formula & space group & case & functional & average carrier speed at the Fermi level [×10⁵ m/s] \\
\hline
Ni₂Si₂Y & I4/mmm & r2SCAN structure & LAK & 5.32 \\
orthorhombic CMo₂ & - & r2SCAN structure, axes a < c < b & GGA-PBEsol & 4.46 \\